When Ti3N2 [R-3m] (lattice fixed to that of Hf3N2) is calculated with HSE06, the lowest zone-center optical phonon frequency (negative if imaginary) is 115.7 1/cm.